r2SCAN meta-GGA run on orthorhombic AgZn₅ intermetallic (Cmmm, orthorhombic), (001) in-plane biaxial strain of -2.4% finished: largest Zn–ligand distance in the first coordination shell = 2.791 Å, ε⊥ (normal to the (001) plane) = 3.097 %